SbSI [Pnma], +3% shear strain between [010] and [100]
functional: PBE+D3(BJ)
calculated direct band gap: 1.655 eV
measured: unstrained SbSI (paraelectric, Pnma): smallest direct gap = 1.88 eV (along c, 298 K, E parallel to c, absorption edge)

HfMoO4F2 [Pmmm]
functional: r2SCAN meta-GGA
electronic DOS in a window of about ±0.2 eV centered on the Fermi energy: 0.200 states/eV per atom

MoSeTe, sheet, +2.4% uniaxial strain in its plane, at right angles to a shortest lattice vector, other dimensions held
functional: DFT (PBE)
ΔE vs. the undeformed cell: 5.074 meV per atom
uniaxial stress (tension positive): 2.032 N/m

NiCu [Pm-3m]
functional: DFT (PBE)
total magnetic moment per atom: 0.1 μB/atom